* RhSn4 (C2/m): BEEF-vdW density of states within about 0.4 eV of the Fermi level 0.419 states/eV per atom
* ZrNbSb (Pnma), neutral V_{Zr} center, calculated in a cell of 24 atoms: HSE06 density of states within about 0.4 eV of the Fermi level 0.344 states/eV per atom
* BiAuF6 (Immm): PBEsol density of states within about 0.4 eV of the Fermi level 0.387 states/eV per atom
* TiPd4Al3 (R-3m): HSE06 density of states within about 0.4 eV of the Fermi level 0.356 states/eV per atom